Simulation summary

crystal  space group  system  functional  surface energy [J/m²]
CdS  R3m  (11-20) surface, 8.2 Å film  r2SCAN+D3(BJ)-ATM  0.54